Computed values

[optB88-vdW//rev-vdW-DF2] the reaction cyclo[C(CC)CHCH(O)CHCHCH]* → cyclo[C(CC)CCH(O)CHCHCH]* + H* on Mo(111) (remark: the same calculation in rev-vdW-DF2 missed its lab check): activation barrier from the adsorbed reactant = 0.71 eV
[scalar-relativistic r2SCAN] isolated neutral F–Y atom pair, lowest electronic state found, classical scattering by the repulsive part of the potential, F striking Y at rest, by laboratory energy (remark: not checked against measurements): nuclear stopping cross section (at 121 eV) = 96.3 eV Å², nuclear stopping cross section (at 364 eV) = 176 eV Å², nuclear stopping cross section (at 1214 eV) = 294 eV Å², nuclear stopping cross section (at 3641 eV) = 396 eV Å²
[r2SCAN+rVV10] clean Cu(111), reaction AlMe2(OiPr) → C5H12AlO* + H* (by C-H scission; AlMe2(OiPr) = isopropoxodimethylaluminium) at a full inhibitor layer of acetic acid (bound by AcOH → C2H3O2* + ½ H2; 6.7 per nm²), less one molecule per cell,, 1.48 nm² cell (remark: the inhibitors move aside, over an unknown barrier): reacting C-H distance at the transition state = 1.91 Å, reacting H-Cu distance at the transition state = 1.64 Å, reacting C-Cu distance at the transition state = 2.05 Å
[HSE06-D3(BJ)//r2SCAN+rVV10] m-ZrO2(-111) hydroxylated with 4.5 bridging OH nm⁻², tricarbonyl(trimethylenemethane)ruthenium adsorbed, 1.33 nm² cell (remark: not checked against measurements): molecular adsorption energy (negative if bound) = -0.89 eV